At the r2SCAN+rVV10 level, tetragonal K₂RbSe₄V [I-42m] shows a cell volume per atom of 31.4 A^3/atom.

At the DFT (r2SCAN) level, orthorhombic Ge₂Ni₃Ru [Pmc2₁] shows a germanium 4p occupation number per atom of 3.0 and a barycentre of the filled part of the Ge 4p band referenced to the Fermi energy of -4.46 eV.

At the r2SCAN+rVV10 shifted to the HSE06 gap level, triclinic C₁₈H₂₄CuN₂O₁₂ [P-1] shows a direct absorption edge (α = 1 μm⁻¹) of 3.71 eV, a calculated excess of the optical onset over the energy gap of 0.62 eV, a direct absorption edge (α = 10 μm⁻¹) of 4.04 eV, a direct absorption coefficient at 589 nm of 0.00 per μm and a maximum theoretical PV efficiency for a 0.5-micrometer-thick absorber (direct absorption only) of 0.7 %.

According to DFT (r2SCAN), V3CrPd12 [P4/mmm] has a highest spin moment in any atom-centred sphere of 3.51 μ_B.

According to DFT (r2SCAN), monoclinic GdO₆OsSr₂ [P2₁/c] has a Weiss temperature θW of -107 K.

According to r2SCAN shifted to the HSE06 gap, trigonal K₃O₆Sb₂Tm [P-3m1] (remark: 4f levels left out) has a direct absorption edge (α = 1 μm⁻¹) of 4.27 eV, a calculated excess of the optical onset over the energy gap of 0.50 eV, a direct absorption edge (α = 10 μm⁻¹) of 4.40 eV, a direct absorption coefficient at 589 nm of 0.00 per μm and a maximum theoretical PV efficiency for a 0.5-micrometer-thick absorber (direct absorption only) of 0.0 %.

At the r2SCAN+rVV10 level, orthorhombic C₄H₆N₂O₃ [P2₁2₁2₁] shows an electron effective mass along [010] of 5.7 m0, an effective mass of electrons along the crystallographic a axis of 8.0 m0 and an electron effective mass along [001] of 33 m0.

At the r2SCAN + spin-orbit coupling level, ZrMnNi6 [P4/mmm] shows a μ₀M_spin of 0.70 T.

According to r2SCAN+U, γ-LiO₅V₂ has a vanadium 3d occupation number per atom of 3.0, a centroid of the occupied V 3d PDOS (E_VBM = 0) of -4.36 eV, an oxygen 2p occupation number per atom of 4.8 and a centroid of the occupied O 2p PDOS (E_VBM = 0) of -4.06 eV.

According to r2SCAN+rVV10, rhombohedral Ba₂SSe [R-3m] has a first-order pressure coefficient of the electronic gap of -35.8 meV/GPa, a calculated band gap volume deformation potential of 1.56 eV, a calculated dE_g^dir/d ln V of 2.05 eV and a hydrostatic bulk modulus of 43.5 GPa.

According to r2SCAN+rVV10 shifted to the HSE06 gap, triclinic AgF₁₂Ta₂ [P-1] has a long-wavelength refractive index of 1.58, an ion-clamped dielectric constant of 2.50, a real part of the complex refractive index at 589 nm of 1.60, a long-wavelength Δn of 0.081, an optical birefringence at 589 nm of 0.094 and an Abbe number (νd) of 40.

At the r2SCAN+U level, tetragonal O₃SrV [I4/mcm] shows a ρ_calc of 5.39 g/cm³.

According to DFT (r2SCAN), ScMoCr4 [F-43m] has a cell volume per atom of 13.6 A^3/atom.

According to r2SCAN+U+rVV10, NaWBr6 [C2/c] has a splitting between the top valence band and the next same-spin band of 0.10 eV.

At the r2SCAN+rVV10 level, C5H4O2N2 [P21] shows a rigidity modulus of 8.8 GPa, an E of 22.4 GPa, a Poisson ratio of 0.28, a ρ_calc of 1.70 g/cm³, a hydrostatic bulk modulus of 15.0 GPa and an A^U of 9.6.

According to DFT (r2SCAN), monoclinic Co₂In₅Nb₄ [P2/m] has a mean Bader atomic volume of niobium of 16.5 Å^3, a mean Bader atomic volume of cobalt of 14.1 Å^3 and a mean Bader atomic volume of indium of 22.1 Å^3.